formula & space group & system & method & remark & result \\
\hline
amorphous In-Ga mixed oxide with a molar In-to-Ga ratio of 1:5 & - & Ga atom (bonded to 4 O; 3.96 Å from the defect) at an O vacancy holding two H (charge 0; as two H on metals; the missing O was bonded to 3 Ga; nearest metals Ga at 2.0 Å, Ga at 2.1 Å, Ga at 2.5 Å, Ga at 3.4 Å and In at 3.5 Å) & HSE06 on r2SCAN geometries & such values missed their lab check; a learned potential made the glass & quadrupole coupling C_Q of ⁷¹Ga -14.4 MHz \\
monoclinic ZrO2 & P2_1/c, #14 & Zr-site Ge adjacent to Zr-site Hf, charge -1, spin 1/2, about C1 symmetry, nucleus: Ge with 3 O at 1.84 to 1.87 Å, part of the defect and with the most spin & HSE06 & this charge is never the stable one & quadrupole coupling eQVzz/h of ⁷³Ge 31.7 MHz; field-gradient asymmetry η 0.53; net spin on the atom (in its Voronoi cell) 0.491 electrons; net s spin on the atom (in its PAW sphere) 0.298 electrons; net p spin on the atom (in its PAW sphere) 0.142 electrons; net d spin on the atom (in its PAW sphere) -0.001 electrons \\
the second intermediate in the aqueous cleavage of the Si-N bond of SiF3-NHSiH3 (a cluster model of silicon nitride) by OH⁻ & - & 2 further explicit waters, etchant at 1 mol/L, associative path; at this point: adduct & ωB97M-V/SMD//B3LYP-D4 & - & Si-N Wiberg bond order (bond to the leaving group) 0.41; intrinsic atomic orbital charge on the central Si 1.99 e; intrinsic atomic orbital charge on the leaving N -0.97 e; Si-O Wiberg bond order (new bond) 0.83 \\
GaN & - & Ga-site Mn adjacent to the Li interstitial, charge 0, spin 5/2, about Cs symmetry, nucleus: Li with 3 N at 1.94 to 1.99 Å, 1 Mn at 2.31 Å and 5 Ga at 2.33 to 2.45 Å, part of the defect, 2.31 Å from the atom with the most spin & DD-PBE0 on HSE06 geometries & - & isotropic ⁷Li hyperfine coupling a 2.61 MHz; axial ⁷Li hyperfine coupling b (A∥ = a + 2b) 2.37 MHz; quadrupole coupling eQVzz/h of ⁷Li -0.14 MHz; net spin on the atom (in its Voronoi cell) 0.039 electrons \\
hydroxylated wurtzite ZnO(10-10) with 3.0 singly coordinated (terminal) OH, 3.0 bridging OH and 3.0 H2O per nm² & - & reaction O-H* + WF6 → O-WF5* + HF (first ligand exchange), 1.34 nm² cell & r2SCAN+rVV10 & other bonds change too & zero-point correction to the activation barrier (from the adsorbed state) -0.04 eV; zero-point correction to the transition-state energy (relative to the separated reactants) 0.01 eV; zero-point correction to the adsorption energy before reaction 0.05 eV; zero-point correction to the reaction energy (from the separated reactants to the separated products) -0.10 eV \\
gaseous Fe(allyl)2 & - & name: bis(allyl)iron & binary-encounter-Bethe (BEB) theory on G0W0 levels//ωB97X-D3(BJ) & not checked against measurements & electron-impact ionization rate coefficient (Maxwellian electrons, kT = 2 eV) 1.1e-15 m³/s; electron-impact ionization rate coefficient (Maxwellian electrons, kT = 3 eV) 6.7e-15 m³/s; electron-impact ionization rate coefficient (Maxwellian electrons, kT = 5 eV) 3.5e-14 m³/s; electron-impact ionization rate coefficient (Maxwellian electrons, kT = 10 eV) 1.6e-13 m³/s \\
amorphous In-Ga-Zn oxide (In:Ga:Zn = 5:1:3) & - & Zn atom (bonded to 5 O; 3.01 Å from the defect) at interstitial H (charge +1; as a hydroxyl; nearest metals Ga at 2.3 Å, In at 2.5 Å, Ga at 2.8 Å, In at 2.9 Å and Zn at 3.0 Å) & LAK on r2SCAN geometries & such values missed their lab check; a learned potential made the glass; includes a lasting rearrangement of the glass & quadrupole coupling C_Q of ⁶⁷Zn 12.4 MHz \\
amorphous 4:1:1 indium-gallium-zinc oxide & - & O atom (of a hydroxyl; neighbours Ga at 1.93 Å (which has 5 O), In at 2.25 Å (6 O); H at 0.971 Å; 0.97 Å from the defect) at interstitial H (charge +1; as a hydroxyl; nearest metals Ga at 2.3 Å, Ga at 2.6 Å, In at 2.7 Å, Zn at 3.2 Å and In at 3.2 Å) & r²SCAN & such values missed their lab check; a learned potential made the glass; the sign means little, as η is near 1 & quadrupole coupling C_Q of ¹⁷O -6.23 MHz; field-gradient asymmetry η 0.99 \\
HfO2/SiO2 on Si(001) & - & Si atom (bonded to 1 F at 1.60 Å, 1 O at 1.62 Å and 2 Si at 2.33 to 2.34 Å; bonded to the added F; 0.5 Å into the Si from the Si/SiO2 interface at the channel's lower face) at a Si dangling bond (backed by two Si and one O) with added F (charge 0; 0.1 Å into the amorphous SiO2 from the Si/SiO2 interface at the channel's lower face) in a stack & r2SCAN ΔSCF on HSE06 geometries & atoms' shifts narrowly missed their lab check; one small model of the interface; the frozen core made Si's shifts 12% too large in test molecules & core-level Si 2p binding-energy shift (relative to the same atom without the defect) 0.84 eV \\
monoclinic HfO2 & P21/c & Mg on Hf's site next to S on O's site, charge 0, on the O site with 3 Hf at 2.04 to 2.14 Å, atom: Mg with 6 O at 1.96 to 2.39 Å and 1 S at 2.66 Å, part of the defect & HSE06 ΔSCF on r2SCAN geometries & such values missed their lab check, which had only other elements; the frozen core may make Mg's shifts 10 to 20% too large & core-level Mg 2p binding-energy shift (relative to Mg on Hf's site at charge -2) 0.81 eV \\
alpha-cristobalite SiO2 (101) surface carrying 4.9 × 10¹⁴ single silanols/cm² & - & band of the antisymmetric C-H stretch of CH2 bonded to C and O (the lower in wavenumber of 2 such; one mode per cell) at the reacting site after the step O-HfCl3* + glycol → O-HfCl2(OCH2CH2OH)* + HCl (earlier: HfCl4 binds at O-H and loses Cl as HCl), 1.6 nm² cell & r2SCAN+rVV10 & such values missed their lab check in r2SCAN+rVV10; the product may have lower forms & harmonic wavenumber 3053 cm-1; anharmonic wavenumber (Morse estimate) 2922 cm-1; harmonic wavenumber with D in place of H 2265 cm-1 \\
Mg-doped wurtzite BeO with Mg on 16.7% of cation sites & - & stress-free, one quasi-random Be40Mg8O48 cell, lowest unconstrained path found for polarization reversal in 48 formula units & HSE06 on r2SCAN+rVV10 geometries & - & calculated band gap (at the transition state) 7.6 eV \\
tetragonal SrTiO3(001) in a reconstructed, hydroxylated SrO-terminated form with OH shared between two Sr and lattice OH, after Cl substitution of 5.0 OH nm⁻² & - & 1.21 nm² cell & r2SCAN+rVV10 & a rebuilt layer, which a real surface needn't reach; from a provisional projection & mean ICOHP of the intact back bonds to O before the modification (surface Sr bonded to 2 Cl of the added atoms) -0.69 eV; mean ICOHP of the intact back bonds to O after the modification (surface Sr bonded to 2 Cl of the added atoms) -0.66 eV \\
amorphous In-Zn oxide (In:Zn = 1:3) & - & O atom (neighbours Zn at 1.90 Å (which has 4 O), Zn at 1.91 Å (4 O), Zn at 1.96 Å (4 O), In at 2.17 Å (6 O)), defect-free, quenched sample 5 & LAK ΔSCF on r2SCAN geometries & not checked against measurements; a learned potential made the glass & core-level O 1s binding-energy shift (relative to its element's mean in the defect-free film) 0.51 eV \\
PtAl2 & Fm-3m & fluorite-type structure, under a constant hydrostatic pressure of 8 GPa, in shear on (001) along [110], other stresses relaxed, stress and strain counted from the hydrostatic state & r²SCAN & past the first instability in r2SCAN & true shear stress (at 10.5% shear strain) 4.93 GPa; true shear stress (at 14% shear strain) 6.06 GPa; true shear stress (at 17.5% shear strain) 6.73 GPa; true shear stress (at 21% shear strain) 7.39 GPa; true shear stress (at 24.5% shear strain) 7.99 GPa; true shear stress (at 28% shear strain) 8.55 GPa \\
nitrided SiO2 on the polar faces of 4H-SiC & - & C atom (bonded to 1 O at 1.47 Å and 3 Si at 1.93 to 1.98 Å; 2.5 Å from the defect's centre; 0.6 Å into the 4H-SiC from the interface at the C face (000-1) of 4H-SiC) at interstitial H (charge +1; 2.3 Å into the 4H-SiC from the interface at the C face (000-1) of 4H-SiC) in a stack & HSE06 ΔSCF & atoms' shifts narrowly missed their lab check; one small model of the interface; not converged with the cell's size & core-level C 1s binding-energy shift (relative to the mean line inside the 4H-SiC without the defect) 2.96 eV \\
the reaction CH3OH* → CH2OH* + H* on Rh(211) precovered with 1.7 (EtCp) per nm² & - & 1.78 nm² cell & RPBE//rev-vdW-DF2 & any barrier to entering the layer is left out & energy of the transition state relative to the gas-phase reactant 0.71 eV \\
amorphous In-Zn oxide (In:Zn = 2:1) & - & Zn atom (bonded to 4 O; 2.66 Å from the defect) at an O vacancy holding one H (charge -1; as H on metal; the missing O was bonded to 3 In and 1 Zn; nearest metals In at 1.8 Å, In at 2.3 Å, Zn at 2.7 Å, In at 3.7 Å and In at 3.8 Å) & LAK on r2SCAN geometries & such values missed their lab check; a learned potential made the glass; it may ionize in a larger cell; metals trap two of the electrons, and in HSE06 such forms are almost never as stable as charge +1 & quadrupole coupling C_Q of ⁶⁷Zn 38.9 MHz \\
neutral Si–N hydrolysis of Si(NH2)3-NH2 (Si3N4 cluster model) in water & - & 4 further explicit waters, in pure water, associative path & r2SCAN-D4/SMD//B3LYP-D4 & this method missed its lab check; the change with temperature is unreliable; ωB97M-V's Si-N barriers are far below those from measured etch rates & log10 of the Eyring rate per bond in s⁻¹ (80 °C, in pure water) 2.2; log10 of the Eyring rate per bond in s⁻¹ (160 °C, in pure water) 2.5 \\
Ta3N5 in the amorphous state & - & one Ar atom, at one cell's lowest site, centred 0.55 Å from the nearest atom of the undisturbed glass, closest contact Ar to N 2.60 Å & r2SCAN on r2SCAN+rVV10 geometries & not checked against measurements; a learned potential made the glass; bonds of the glass change; counted from a lower form of the glass & solution energy (from the free gas, negative if bound) 1.88 eV \\
Nb(110) surface carrying 3.3 adsorbed fluorine atoms per nm², with no termination before adsorption & - & removal of one surface atom as Nb(g), 0.92 nm² cell & r2SCAN+rVV10 & not checked against measurements; an upper bound & removal energy (at the easiest site found, with any ligands taken from the surface) 8.08 eV \\
the reaction Ir(CH2CHCHCH2)* + O* → Ir(CH2CHCHCH)* + OH* on Ir(100) & - & - & optB88-vdW//rev-vdW-DF2 & this method puts whole depositions too far uphill & reaction energy (each species adsorbed separately) -0.06 eV \\
Ni2Si & Pnma, #62 & vacancy-assisted Cd migration, on Ni's site, paired with a vacancy of Ni, axes b < a < c & PBEsol on r2SCAN geometries & not checked against measurements; activation energies built on it missed their lab check & migration barrier (along [100]) 1.47 eV; upper bound on the migration barrier (within the (001) plane) 1.50 eV; upper bound on the migration barrier (in all three dimensions) 1.75 eV; top of the highest hop in which the guest moves (above the lowest guest-vacancy pair) 1.07 eV \\
sapphire (Al2O3) & - & O-site N adjacent to Al-site Y, in its lowest form at each charge & HSE06 & the pair may not be bound; not checked against measurements & lowest principal value of the elastic dipole (positive if it expands the crystal) (charge -1, Fermi level at the valence band top) 14.2 eV; middle principal value of the elastic dipole (positive if it expands the crystal) (charge -1, Fermi level at the valence band top) 32.5 eV; highest principal value of the elastic dipole (positive if it expands the crystal) (charge -1, Fermi level at the valence band top) 34.2 eV \\
cleavage of the Si–O bond in the Sn silicate model cluster SiF3-OSn(OH)3 by aqueous H3PO4 & - & 3 further explicit waters, etchant at 1 mol/L, associative path & r2SCAN-D4/SMD//B3LYP-D4 & this method missed its lab check; the change with temperature is unreliable; the metal has fewer neighbors than in many solids, so may react far more easily than its film; the metal may hold too few waters; forms with a further bridge, which can be much lower, were left out & log10 of the Eyring rate per bond in s⁻¹ (80 °C, 1 mol/L of etchant) 7.1; log10 of the Eyring rate per bond in s⁻¹ (160 °C, 1 mol/L of etchant) 8.1 \\
Be-doped rock-salt MgO (1 Be replacing Mg in 16 formula units) & - & (001) film clamped to the lattice of NbN, space group Cm, pseudocubic axes a ≤ b & LDA & the same calculation in r2SCAN+rVV10 missed its lab check; r2SCAN+rVV10 missed a lab check of how strain shifts anatase's soft mode & soft-mode share of the ionic permittivity along c 0.34 \\
InP & - & N interstitial migration, path: the lowest for long-range travel, charge +1 & r²SCAN & a change of spin could lower the barrier & migration barrier 1.55 eV \\
gas-phase reaction Zr(OtBu)4 → Zr(OH)(OtBu)3 + Me2C=CH2 & - & - & PBE0-D3(BJ) & not checked against measurements & activation entropy at 298 K and 1 bar (one step) -9 J/(mol K) \\
Cl diffusion along the Σ11 (113)[1-10] symmetric tilt grain boundary in fcc Au & - & - & PBEsol & the same calculation in r2SCAN missed its lab check & energy of the substitutional Cl above the most stable state of Cl there 0.10 eV; energy of the pair of substitutional Cl and a vacancy on Au sites above the most stable state of Cl there 0.00 eV; energy of the Cl interstitial or interstitialcy above the most stable state of Cl there 1.71 eV \\
reaction NH* + O* → OH* + N* on Si/Ti-terminated C54-TiSi2(131) (axes a < b < c) & - & - & optB88-vdW//rev-vdW-DF2 & not checked against measurements & reaction energy (each species adsorbed separately) 0.85 eV \\
HfO2/SiO2 on s-Si0.5Ge0.5(001) (pseudomorphic to Si) & - & Ge atom (bonded to 3 Si at 2.37 to 2.40 Å and 1 Ge at 2.40 Å; 6.1 Å from the defect's centre; 7.4 Å into the Si0.5Ge0.5 from the Si0.5Ge0.5/SiO2 interface at the channel's upper face) at interstitial H (charge -1; 7.2 Å into the Si0.5Ge0.5 from the Si0.5Ge0.5/SiO2 interface at the channel's upper face) in a stack & HSE06 & one small model of the interface; the alloy is an ordered stand-in & intrinsic-atomic-orbital (IAO) charge of Ge (ground state) -0.07 e \\
HfN & Fm-3m & interstitial Cl, most stable site, Cl takes a site of N and pushes that atom out, Cl next to 4 N and 6 Hf, host N displaced off the lattice sites & r²SCAN & - & shortest Cl-N distance 2.31 Å; shortest Cl-Hf distance 2.36 Å; distance of Cl from the nearest ideal N site (a vacated one) 0.40 Å \\